1. CdCl2-type cadmium dibromide, 2D form, 5 layers: PBEsol+D3 conduction band minimum below the vacuum level 4.49 eV
2. cubic Ra2CaWO6 (Fm-3m), (110) slab, 9.0 Å film: r2SCAN meta-GGA conduction band minimum below the vacuum level 2.60 eV
3. monoclinic TiSn4S5Se5 (Cm), 2D form, 2 layers: r2SCAN+D3(BJ) (remark: doubtful) conduction band minimum below the vacuum level 5.75 eV
4. orthorhombic SrHN (Cmcm), (001) slab, 10.8 Å film: HISS conduction band minimum below the vacuum level 0.98 eV
5. BaScAuTe3 (Cmcm), (110) surface, 8.3 Å film: BEEF-vdW conduction band minimum below the vacuum level 3.57 eV
6. cubic Cs2MnBr6 (Fm-3m), (111) slab, 12.2 Å film: r2SCAN meta-GGA conduction band minimum below the vacuum level 5.42 eV
7. indium(I) tetraiodoindate(III), (001) slab, about 11 Å thick, with Br for the outermost I: GGA-PBEsol conduction band minimum below the vacuum level 4.25 eV
8. orthorhombic SrAg2GeS4 (I222), (001) slab, 3.8 Å film: HSE06 hybrid DFT conduction band minimum below the vacuum level 3.30 eV
9. monoclinic YSc4AlN6 (C2/m), (100) slab, 14.2 Å film: HISS conduction band minimum below the vacuum level 2.26 eV
10. monoclinic ordered In0.4Al0.6P (C2), (100) slab, 17.8 Å film: GGA-PBEsol conduction band minimum below the vacuum level 3.58 eV
11. rhombohedral InGa4N2As3 (R3m), (11-20) slab, 5.6 Å film: GGA-PBEsol (remark: doubtful: the cell's symmetry or starting geometry may have kept it from a lower structure) conduction band minimum below the vacuum level 4.46 eV
12. alpha-divanadium pentoxide, (100) slab, 3.5 Å film: vdW-DF3-opt2 conduction band minimum below the vacuum level 5.41 eV [experiment: V2O5 (Pmmn): electron affinity 6.46 eV]
13. AgCuIn2Te4 (I-42m), (100) surface, 15.8 Å film: HSE06 hybrid DFT conduction band minimum below the vacuum level 4.86 eV
14. tetragonal RaPo3 (P4/mbm), (100) slab, 8.2 Å film: r2SCAN meta-GGA conduction band minimum below the vacuum level 4.11 eV
15. trigonal IrSF (P3m1), 2D form, 2 layers: HSE06+D3(BJ) (remark: doubtful) conduction band minimum below the vacuum level 3.57 eV
16. rhombohedral Cs4BeP2 (R-3m), (11-20) slab, 9.0 Å film: HSE06 hybrid DFT conduction band minimum below the vacuum level 1.64 eV
17. cubic AuBiAs (P213), (001) slab, 6.6 Å film: PBEsol+D3(BJ) conduction band minimum below the vacuum level 4.32 eV
18. monoclinic MgY2Te4 (C2/m), (001) slab, 13.1 Å film: r2SCAN meta-GGA conduction band minimum below the vacuum level 4.45 eV
19. monoclinic ordered HfS1.5Se0.5 (Pm), 2D form, 2 layers: optB88-vdW (remark: doubtful) conduction band minimum below the vacuum level 5.32 eV
20. InGa2P2Sb (Cm), (010) surface, 6.2 Å film: PBEsol+D3 conduction band minimum below the vacuum level 4.76 eV
21. HgZnS2 (Pmn21), (100) surface, 9.8 Å film: r2SCAN meta-GGA conduction band minimum below the vacuum level 4.44 eV
22. Bi5Sb7, (010) film, about 13 Å thick ({11-20} on the underlying hexagonal axes): HSE06 hybrid DFT conduction band minimum below the vacuum level 4.17 eV
23. monoclinic RhSbO4 (P21/c), (010) slab, 6.9 Å film: r2SCAN meta-GGA (remark: doubtful: this method may have relaxed the cell to another structure than the given one) conduction band minimum below the vacuum level 5.97 eV
24. ScTlGeCl6 (P312), (11-20) surface, 13.4 Å film: GGA-PBEsol conduction band minimum below the vacuum level 3.58 eV